{"formula": "isolated Mo⁰–Bi⁰ atom pair", "case": "lowest electronic state found, positive if the Bi end is positive", "xc": "scalar-relativistic r2SCAN", "dipole moment at a separation of 0.4 Å [D]": -3.53, "dipole moment at a separation of 0.45 Å [D]": -2.86, "dipole moment at a separation of 0.5 Å [D]": -5.55, "dipole moment at a separation of 0.6 Å [D]": -0.12, "dipole moment at a separation of 0.7 Å [D]": -0.21, "dipole moment at a separation of 0.8 Å [D]": 0.02}
{"formula": "hexagonal boron nitride", "case": "H at an interstitial site, at the measured lattice, charge 0, spin 1/2, about C3v symmetry, nucleus: B with 3 N at 1.44 to 1.45 Å, 2.94 Å from the atom with the most spin, mean of 6 alike", "xc": "r2SCAN on HSE06 geometries", "remark": "this charge is never the stable one", "nuclear quadrupole coupling constant of ¹¹B [MHz]": 3.70, "local spin population from Voronoi analysis [electrons]": 0.005}